Computed values

crystal	space group	method	mean electron mass [m_e]
hexagonal KVSe2	P6_3/mmc	SG4	0.99